Computed values

formula; symmetry; method; remark; result
Cd2Pb2S3Se; R-3m; PBEsol; -; "elastic constant C13 53.29 GPa; elastic constant C33 101.8 GPa; elastic constant C44 36.62 GPa; Poisson's ratio (Hill average) 0.317; longitudinal speed of sound in a polycrystal 3.823 km/s; transverse speed of sound in a polycrystal 1.979 km/s"
CuMn2Ge; P4/mmm; HSEsol; doubtful: it relaxed to a cell whose proportions differ from the given one's by over 8%; "elastic constant C13 80.39 GPa; elastic constant C33 133.8 GPa; elastic constant C44 71.24 GPa; largest spin moment on one atom 4.269 μB; Poisson's ratio (Hill average) 0.265; longitudinal speed of sound in a polycrystal 4.767 km/s"
SrHfPd2; P4/mmm; HSE06; -; "elastic constant C13 43.09 GPa; elastic constant C33 128.2 GPa; elastic constant C44 21.57 GPa; Poisson's ratio (Hill average) 0.315; longitudinal speed of sound in a polycrystal 3.655 km/s; transverse speed of sound in a polycrystal 1.898 km/s"
PdAuCa2; P4/mmm; BLYP; -; "elastic constant C13 35.10 GPa; elastic constant C33 88.90 GPa; elastic constant C44 26.50 GPa; Poisson's ratio (Hill average) 0.285; longitudinal speed of sound in a polycrystal 3.664 km/s; transverse speed of sound in a polycrystal 2.008 km/s"
Pd3Fe2Mn; P4/mmm; PBEsol; not the ground state; "elastic constant C13 150.0 GPa; elastic constant C33 266.1 GPa; elastic constant C44 105.6 GPa; largest spin moment on one atom 3.733 μB; Poisson's ratio (Hill average) 0.307; longitudinal speed of sound in a polycrystal 5.379 km/s"
HgMg3Se2Te2; R3m; PBEsol; -; "elastic constant C13 29.00 GPa; elastic constant C33 65.68 GPa; elastic constant C44 12.01 GPa; Poisson's ratio (Hill average) 0.355; longitudinal speed of sound in a polycrystal 3.549 km/s; transverse speed of sound in a polycrystal 1.684 km/s"
In2ZnSc; P4/mmm; PBEsol; -; "elastic constant C13 47.76 GPa; elastic constant C33 133.1 GPa; elastic constant C44 50.23 GPa; Poisson's ratio (Hill average) 0.243; longitudinal speed of sound in a polycrystal 4.414 km/s; transverse speed of sound in a polycrystal 2.573 km/s"
SnPb2SrTe4; P4/mmm; PBEsol; -; "elastic constant C13 6.44 GPa; elastic constant C33 107.8 GPa; elastic constant C44 11.84 GPa; Poisson's ratio (Hill average) 0.261; longitudinal speed of sound in a polycrystal 3.261 km/s; transverse speed of sound in a polycrystal 1.854 km/s"